Within r²SCAN+rVV10, GaAsCl (space group P-3m1) is found to have a magnetic moment of 0.00 μB/atom.
Within DFT (r2SCAN), LiBrF2 (space group C2) is found to have a magnetic moment of 0.00 μB/atom.